Calculated properties

Within PBEsol on rescaled r2SCAN geometries, cleavage fracture on (10-11) planes in AlN in P63mc (wurtzite, fracture between planes separated by 0.39 Å, exposing Al on both cleaved faces) (remark: not checked against measurements) is found to have an ideal cleavage strength (rigid separation, estimated at the opening where the r2SCAN stress peaks) of 52.9 GPa.